Simulation summary

## cubic BaAu (Pm-3m)
DFT (PBE) results
density ρ: 8.55 g/cm³
atomisation energy per atom: 3.18 eV per atom
total density of states (TDOS) at E_F: 0.86 per eV per atom

## rhombohedral Sr3ScCrO6 (R-3c)
DFT (r2SCAN) results
density ρ: 5.11 g/cm³
atomisation energy per atom: 5.87 eV per atom

## LiMg3NbO6 (C2)
r2SCAN+rVV10 results
density ρ: 4.04 g/cm³
E_compound − E_competing phases: 70 meV per atom
atomisation energy per atom: 5.69 eV per atom

## sinhalite (MgAlBO4)
DFT (r2SCAN) results
density ρ: 3.46 g/cm³
E_compound − E_competing phases: -12 meV per atom
atomisation energy per atom: 6.29 eV per atom
experimental value: density 3.48 g/cm³ (sinhalite, specific gravity)

## Sc3IrGa3Ge2 (Ima2)
DFT (r2SCAN) results
density ρ: 7.03 g/cm³
E_compound − E_competing phases: 154 meV per atom
atomisation energy per atom: 4.64 eV per atom
total density of states (TDOS) at E_F: 0.23 per eV per atom

## hexagonal LaPdGe (P63/mmc)
DFT (r2SCAN) results
density ρ: 7.60 g/cm³
E_compound − E_competing phases: 26 meV per atom
atomisation energy per atom: 4.96 eV per atom
total density of states (TDOS) at E_F: 0.98 per eV per atom

## orthorhombic TbAsS (Cmce)
DFT (r2SCAN) results
density ρ: 7.04 g/cm³
E_compound − E_competing phases: 6 meV per atom
total density of states (TDOS) at E_F: 0.00 per eV per atom

## tetragonal PrOsGe (P4/nmm)
DFT (r2SCAN) results
density ρ: 10.32 g/cm³
total density of states (TDOS) at E_F: 0.722 per eV per atom

## tetragonal SmNiBC (P4/nmm)
DFT (r2SCAN) results
density ρ: 7.59 g/cm³
E_compound − E_competing phases: -18 meV per atom
total density of states (TDOS) at E_F: 0.19 per eV per atom

## cubic ordered Na0.5Li0.5BaH3 (Fm-3m)
DFT (r2SCAN) results
density ρ: 3.71 g/cm³
E_compound − E_competing phases: 12 meV per atom
atomisation energy per atom: 2.63 eV per atom

## monoclinic barium hexathiohypodiphosphate (Ba2P2S6) (P21/c)
r2SCAN+rVV10 results
density ρ: 3.44 g/cm³
E_compound − E_competing phases: -64 meV per atom
atomisation energy per atom: 4.40 eV per atom

## cubic MgIrSn (F-43m)
DFT (r2SCAN) results
density ρ: 9.18 g/cm³
E_compound − E_competing phases: 11 meV per atom
atomisation energy per atom: 4.43 eV per atom
total density of states (TDOS) at E_F: 0.49 per eV per atom

## Y2MgTe4 (R-3m)
r2SCAN+rVV10 results
density ρ: 5.27 g/cm³
E_compound − E_competing phases: 72 meV per atom
atomisation energy per atom: 4.36 eV per atom

## monoclinic molybdenum trisulfide (MoS3) (P21/m), no spin
r2SCAN+rVV10 results
density ρ: 4.07 g/cm³
atomisation energy per atom: 4.24 eV per atom
total density of states (TDOS) at E_F: 0.618 per eV per atom

## cubic antiperovskite lithium oxychloride
r2SCAN+rVV10 results
density ρ: 2.13 g/cm³
E_compound − E_competing phases: 24 meV per atom
atomisation energy per atom: 3.83 eV per atom

## tetragonal Ca2CdN2 (I4/mmm)
r2SCAN+rVV10 results
density ρ: 4.33 g/cm³
E_compound − E_competing phases: 0 meV per atom
atomisation energy per atom: 3.80 eV per atom

## tetragonal Ta3Be2 (P4/mbm)
DFT (r2SCAN) results
density ρ: 13.24 g/cm³
E_compound − E_competing phases: -4 meV per atom
atomisation energy per atom: 6.50 eV per atom
total density of states (TDOS) at E_F: 0.69 per eV per atom
experimental value: density 13.27 g/cm³ (X-ray density)

## rhombohedral sodium yttrium sulfide (NaYS2) (R-3m)
DFT (r2SCAN) results
density ρ: 3.24 g/cm³
E_compound − E_competing phases: -164 meV per atom
atomisation energy per atom: 4.92 eV per atom

## orthorhombic Ca2La3Al2Si8 (Immm)
DFT (PBE) results
density ρ: 3.78 g/cm³
E_compound − E_competing phases: 99 meV per atom
atomisation energy per atom: 4.45 eV per atom
total density of states (TDOS) at E_F: 0.43 per eV per atom

## orthorhombic lanthanum nickel carbide (LaNiC2) (Amm2)
DFT (r2SCAN) results
density ρ: 6.61 g/cm³
E_compound − E_competing phases: -33 meV per atom
atomisation energy per atom: 6.30 eV per atom
total density of states (TDOS) at E_F: 0.51 per eV per atom

## tetragonal sodium orthonitrate (Na3NO4) (P-421c)
DFT (r2SCAN) results
density ρ: 2.79 g/cm³
atomisation energy per atom: 3.54 eV per atom

## cubic Hf2MoPd (Fm-3m)
r2SCAN+rVV10 results
density ρ: 13.16 g/cm³
E_compound − E_competing phases: 11 meV per atom
atomisation energy per atom: 6.37 eV per atom
total density of states (TDOS) at E_F: 0.38 per eV per atom

## cubic Cs2Ge2O3 (I213)
DFT (r2SCAN) results
density ρ: 4.78 g/cm³
E_compound − E_competing phases: 62 meV per atom
atomisation energy per atom: 4.08 eV per atom

## orthorhombic CaSbO2I (Cmcm)
DFT (PBEsol) results
density ρ: 5.36 g/cm³